Simulation summary

Formula & System & Functional & Remark & Log10 of the rate constant of the reaction from the adsorbed state in s⁻¹ (250 °C) \\
\hline
OH-terminated amorphous HfO2 (6.7 OH nm⁻²) & reaction Hf(NMe2)4 → HfC8H24N4(H)* (in which the surface's O-H bond parts, with what it took from the surface in brackets; Hf(NMe2)4 = tetrakis(dimethylamido)hafnium) at a full inhibitor layer of 1-octanethiol (bound by OctSH + OH* → C8H17S* + H2O; 4.2 per nm²), 1.19 nm² slab cell, gas phase at 10 Pa & transition-state theory on HSE06-D3(BJ)//r2SCAN+rVV10 & not checked against measurements; from a constrained structure, not a true saddle; one patch of a glass that a learned potential made; with estimated vibrations & -28.1 \\